quartz-type GeO2, Al_Ge, charge 0, spin 1/2, about C1 symmetry, nucleus: Ge with 4 O at 1.71 to 1.75 Å, 3.48 Å from the atom with the most spin
functional: PBEsol on HSE06 geometries
remark: HSE06, which gave the structure, may spread the hole too far
C_Q(⁷³Ge): 14.7 MHz
spin-up minus spin-down electron count in the atom's Voronoi cell: -0.001 electrons

C-type Y2O3, (Ge_Y–Ge_Y) defect complex, charge +1, spin 1/2, on the Y site with 6 O at a mean 2.28 Å and the Y site with 6 O at a mean 2.28 Å, about C1 symmetry, nucleus: Ge with 4 O at 1.77 to 1.81 Å, part of the defect, 3.89 Å from the atom with the most spin
functional: r²SCAN on HSE06 geometries
remark: this charge is never the stable one
C_Q(⁷³Ge): 26.8 MHz
spin-up minus spin-down electron count in the atom's Voronoi cell: 0.001 electrons

wurtzite AlN (P63mc), Ca on Al's site next to Ge on Al's site, charge -1, spin 1/2, about C1 symmetry, nucleus: Ge with 4 N at 1.88 to 2.01 Å, part of the defect and with the most spin
functional: PBEsol on HSE06 geometries
remark: this charge is never the stable one
C_Q(⁷³Ge): 38.1 MHz
spin-up minus spin-down electron count in the atom's Voronoi cell: 0.246 electrons

α-Al2O3, (Ge_Al–F_O) defect complex, charge -1, spin 1/2, about C1 symmetry, nucleus: Ge with 2 O at 1.94 to 1.95 Å, part of the defect and with the most spin
functional: HSE06 hybrid DFT
remark: this charge is never the stable one
C_Q(⁷³Ge): 144 MHz
EFG asymmetry parameter η: 0.05
spin-up minus spin-down electron count in the atom's Voronoi cell: 0.556 electrons
spin-up minus spin-down s occupation in the atom's PAW sphere: 0.015 electrons
spin-up minus spin-down p occupation in the atom's PAW sphere: 0.389 electrons
atomic d spin population ρ_d (PAW sphere): 0.003 electrons

hexagonal La2O3 (P-3m1), Ge_La, charge -2, spin 1/2, about C1 symmetry, nucleus: Ge with 2 O at 1.94 to 1.98 Å and 1 La at 3.25 Å, part of the defect and with the most spin
functional: DD-PBE0 on HSE06 geometries
remark: this charge is never the stable one; the sign means little, as η is near 1
C_Q(⁷³Ge): 46.7 MHz